Computed values

We ran PBE+D3(BJ) on the (100) surface of α-MgH2 [P42/mnm] (13.5 Å film) (remark: doubtful: it includes the strain energy of another functional's geometry) and found that its E_surf is 0.83 J/m².
When the (110) surface of rock-salt BaS [Fm-3m] (15.7 Å film) is calculated with revPBE+D3, the E_surf is 0.86 J/m².
When trigonal Au-Pd-Sn compound AuPdSn2(11-20) [P-3m1, no. 164] (6.3 Å thick layer) is calculated with PET-OMat-S (machine-learned potential), the E_surf is 0.65 J/m².
When tetragonal zirconium titanium nitride Zr2TiN3(001) [I4/mmm, no. 139] (6.8 Å thick layer) is calculated with r²SCAN+rVV10 (remark: doubtful: it includes the strain energy of another functional's geometry), the E_surf is 1.57 J/m².
We ran PET-MAD-S 1.6 (machine-learned potential) on the (10-10) surface of YRe2 [P63/mmc] (9.4 Å film) and found that its E_surf is 2.26 J/m².
When trigonal CGe2Si3(11-20) [P3m1, no. 156] (7.3 Å thick layer) is calculated with PET-OMat-S (machine-learned potential), the E_surf is 0.58 J/m².
When the (11-20) surface of WMoN2 [P3m1] (7.3 Å film) is calculated with DFT-PBE, the E_surf is 1.25 J/m².
We ran PET-OMAD-S (machine-learned potential) on the (11-20) surface of CuPt-ordered InAlP2 [R3m] (6.1 Å film) and found that its E_surf is 0.85 J/m².
When the (11-20) surface of GeSiCSn [P3m1] (7.4 Å film) is calculated with DFT-PBE (remark: doubtful: it includes the strain energy of another functional's geometry), the E_surf is 0.78 J/m².
When tetragonal W-Cu compound WCu(100) [P4/nmm, no. 129] (4.8 Å thick layer) is calculated with PET-OMat-S (machine-learned potential), the E_surf is 2.39 J/m².
We ran optB88-vdW on tetragonal tin antimonide SnSb(100) [I-4m2, no. 119] (12.1 Å thick layer) and found that its E_surf is 0.45 J/m².
When trigonal CaGaGeH(11-20) [P3m1, no. 156] (10.4 Å thick layer) is calculated with SevenNet-l3i5 (machine-learned potential), the E_surf is 0.66 J/m².